{"compound": "In-Ga-Zn oxide (amorphous, 1:3:6 metal atomic ratio)", "system": "O atom (bonded to 1 Ga and 3 Zn; 3.52 Å from the defect) at interstitial H (charge -1; as H on metal; nearest metals Zn at 1.7 Å, Ga at 1.7 Å, Zn at 2.5 Å, Zn at 2.9 Å and Zn at 3.1 Å)", "method": "LAK on r2SCAN geometries", "remark": "such values missed their lab check; a learned potential made the glass; usually not the lowest form at this charge; the sign means little, as η is near 1", "nuclear quadrupole coupling constant C_Q of ¹⁷O [MHz]": 2.15}
{"compound": "amorphous InGaO_x (In/Ga = 1/2)", "system": "O atom (bonded to 3 In and 1 Ga; 3.00 Å from the defect) at interstitial H (charge -1; as H on metal; nearest metals In at 1.8 Å, In at 1.9 Å, Ga at 2.6 Å, Ga at 3.0 Å and Ga at 3.1 Å)", "method": "DFT (r2SCAN)", "remark": "such values missed their lab check; a learned potential made the glass; usually not the lowest form at this charge; includes a lasting rearrangement of the glass", "nuclear quadrupole coupling constant C_Q of ¹⁷O [MHz]": 3.15, "asymmetry parameter of the nuclear quadrupole interaction": 0.68}